## ReSi₁₈N₃₀H₁₁ [P1, triclinic]
r²SCAN results
net magnetization: 0.00 Bohr magnetons per atom

## Ga5BiP4 [P21]
r2SCAN+rVV10 results
net magnetization: 0.00 Bohr magnetons per atom